1. the gas-phase protolysis GeClF3 + HF → GeF4 + HCl: ωB97X-D3(BJ) S(products) − S(reactants) at 298 K and 1 bar -9.6 J/(mol K), ZPE contribution to the enthalpy of reaction -3.9 kJ mol⁻¹
2. the gas-phase oxidative addition IrCl3 + H2O → IrH(OH)Cl3: ωB97X-D3(BJ) S(products) − S(reactants) at 298 K and 1 bar -149.9 J/(mol K), ZPE contribution to the enthalpy of reaction 3.6 kJ mol⁻¹